First-principles data

a shorted capacitor of polar (Pca21) HfO2 (001) between Re(0001) electrodes, 8 cation planes thick, hcp Re strained to fit the film, abrupt single-domain model, polarization counted from cubic fluorite / PBEsol in Quantum ESPRESSO on r2SCAN+rVV10 geometries (remark: the same calculation in HSE06 missed its lab check; the electrode is strained by up to 5.3%) / electron barrier (interface that the polarization points away from) 1.28 eV / electron barrier (interface that the polarization points toward) 2.53 eV / hole barrier (interface that the polarization points away from) 3.21 eV / hole barrier (interface that the polarization points toward) 1.96 eV
low-density a-InGaZnO4 (ρ = 5.53 g/cm³), Ga atom (bonded to 4 O; 3.26 Å from the defect) at interstitial H (charge +1; as a hydroxyl; nearest metals In at 2.7 Å, In at 2.8 Å, In at 3.0 Å, Ga at 3.2 Å and Ga at 3.3 Å) / r2SCAN (remark: such values missed their lab check; a learned potential made the glass; includes a lasting rearrangement of the glass) / quadrupole coupling C_Q of ⁷¹Ga 17.3 MHz / field-gradient asymmetry η 0.62
iridium monosilicide (Pnma, #62), Mo_i defect / r2SCAN / Bader charge of Mo 0.36 e / magnetic moment of Mo 0 μB / relaxation volume 23.1 Å³ / shortest Mo-Si distance 2.32 Å / shortest Mo-Ir distance 2.48 Å
monoclinic hafnium(IV) oxide, Ti_Hf–V_O center, O site with 4 Hf ligands, mean bond length 2.20 Å, net spin moment 1 μB when the charge is -1 and 2 μB when it is -2 / HSE06 (remark: such barriers missed their lab check, and real ones can be far lower) / classical capture barrier from the configuration-coordinate curves (electron capture at charge -1) 0.02 eV / Marcus capture barrier (electron capture at charge -1) 0.02 eV
SiO2(101) (α-cristobalite, 4.9 single silanols/nm²), reaction O-SiH2I* + OH → O-SiHI* + H2O (hydrogen abstraction by a radical; following O-H* + SiH2I2 → O-SiH2I* + HI; the grafted Si is bonded to one O of the surface), calculated in a cell of 1.63 square nanometers / r2SCAN+rVV10 / highest occupied level of the slab (before the step, relative to vacuum) -7.12 eV / lowest unoccupied level of the slab (before the step, relative to vacuum) -1.46 eV / highest occupied level of the slab (after the step, with any gaseous product gone, relative to vacuum) -5.73 eV / lowest unoccupied level of the slab (after the step, with any gaseous product gone, relative to vacuum) -3.41 eV
the reaction Al(CH3CH(CH2)CH3)2(iPr-amd)* → Al(CH3CH(CH2)CH3)(iPr-amd)* + CH3CH(CH2)CH3* on Al/Cu-terminated θ-CuAl2(101), iPr-amd: N,N'-diisopropylacetamidinate / RPBE//rev-vdW-DF2 (remark: the reactant is unbound in this method, so this means little) / activation barrier from the adsorbed reactant 0.47 eV
outward diffusion of Cl at the Mo/Si-terminated tetragonal MoSi2(110) surface, 1.9 Cl atoms/nm², from its most stable site 2.15 to 4.3 Å deep to that on the surface / r2SCAN+rVV10 on rescaled rev-vdW-DF2 geometries (remark: not checked against measurements; metastable, as a structure with a displaced host atom lies over 1 eV lower; a lower route may have been missed; the saddle leads to a state with a displaced host atom; not the effective barrier, as the route passes a lower minimum that would trap the atom) / energy of the saddle point relative to the starting site (without zero-point energy) 0.20 eV
titanium disilicide (Cmcm, #63), diffusion of interstitial Ar, Ar kick-out mechanism on the Si sublattice, rate-limiting saddle for [001] diffusion, 2 Ti and 8 Si around Ar, host Si relaxed off-site / r2SCAN (remark: rough, from a coarse k-mesh) / relaxation volume 35.0 Å³
aqueous cleavage of the Si-H bond of Si(OSiH3)2(SiH3)-H (a cluster model of silicon's native oxide) by F⁻ with NH4⁺, 3 additional explicit water molecules, 1 M preassociated etchant, associative pathway / PBE0-D3(BJ)/SMD//B3LYP-D4 (remark: this method missed its lab check) / Gibbs energy of the reactant complex relative to the separated reactants (25 °C) 26.7 kJ/mol / Gibbs energy of the first transition state relative to the separated reactants (Si-F forms, 25 °C) 44.5 kJ/mol / Gibbs energy of the intermediate relative to the separated reactants (adduct, 25 °C) 29.8 kJ/mol / Gibbs energy of the second transition state relative to the separated reactants (Si-N forms, Si-H breaks and H transfer, 25 °C) 58.0 kJ/mol / Gibbs energy of the product complex relative to the separated reactants (25 °C) -50.9 kJ/mol
CH2CC(O)O adsorbed on Ir(100) / rev-vdW-DF2 / shortest bond from adsorbate C to surface Ir 2.05 Å / shortest bond from adsorbate O to surface Ir 2.10 Å / longest C-H bond length within the adsorbate 1.10 Å / longest C-C bond length within the adsorbate 1.50 Å / longest C-O bond length within the adsorbate 1.40 Å
Mo–O scission in MoO3 by NH2OH(aq) (attacking atom: O, cluster model: MoO2(OH)-OMoO2OH), 1 M etchant, 3 more waters treated explicitly, bond from the metal to the incoming group forms first / LC-ωPBE-D3(BJ)/SMD//B3LYP-D4 (remark: this method missed its lab check; includes the metal's uptake of water; the metal may hold too few waters; forms with a further bridge, which can be much lower, were left out) / Gibbs energy of the first transition state relative to the separated reactants (Mo-O forms and H transfer, 25 °C) -13.6 kJ/mol / Gibbs energy of the intermediate relative to the separated reactants (with the bond whole and a new group other than water on the metal, 25 °C) -33.8 kJ/mol / Gibbs energy of the second transition state relative to the separated reactants (Mo-O breaks, 25 °C) 2.2 kJ/mol / Gibbs energy of the product complex relative to the separated reactants (25 °C) -8.7 kJ/mol
Ta_Ru substitution at the Σ3 (111)[1-10] STGB in CsCl-type RuAl, solute coverage 3.24 atoms/nm² / PBEsol + Landauer transport (remark: the same calculation in r2SCAN missed its lab check on pure metals' clean boundaries; may not be converged) / specific resistance added to the clean boundary's 0.52 fΩ m² / specific resistance 2.02 fΩ m² / mean electron reflection probability 73.7 % / Landauer conductance per area 0.3652 ×10¹⁵ S/m²
an O vacancy near the interface of amorphous Al2O3 on amorphous InGa3Zn2O8, 2.3 Å into the amorphous InGa3Zn2O8 from interface 2, total charge 0, reaction: the O vacancy + H2 → 2 H on its cations / r2SCAN+rVV10 (remark: one path at one site in one model; only one step of a longer route, starting from an intermediate; not checked against measurements) / energy of the initial state relative to the neutral site alone and H2 in the gas 0.76 eV / energy of the transition state relative to the neutral site alone and H2 in the gas 1.20 eV
outward P diffusion at the Al-terminated (110) surface of γ-TiAl, indices of the four-atom cell, 1.5 P atoms/nm², from its most stable site 2.15 to 5 Å deep to that up to 2.15 Å deep / BEEF-vdW on rescaled rev-vdW-DF2 geometries (remark: not checked against measurements; metastable, as a structure with a displaced host atom lies over 1 eV lower; a whole plane shifted sideways, so it may depend on the slab's size; not the effective barrier, as the route passes a lower minimum that would trap the atom) / energy of the saddle point relative to the starting site (without zero-point energy) 1.44 eV
a-GaZnO (Ga:Zn = 2:1), Ga atom (bonded to 4 O at 1.79 to 1.89 Å), defect-free, melt-quenched sample 4 / r2SCAN with semicore states (remark: such values missed their lab check; a learned potential made the glass; the sign means little, as η is near 1) / quadrupole coupling C_Q of ⁷¹Ga -16.3 MHz
amorphous mixed oxide of indium, gallium and zinc in the atomic proportions 2:1:3, In atom (bonded to 6 O; 2.48 Å from the defect) at interstitial H (charge +1; as a hydroxyl; nearest metals In at 2.5 Å, Zn at 2.6 Å, In at 2.6 Å, Zn at 2.7 Å and Zn at 2.8 Å) / LAK on r2SCAN geometries (remark: such values missed their lab check, which had only other elements; a learned potential made the glass) / quadrupole coupling C_Q of ¹¹⁵In -159 MHz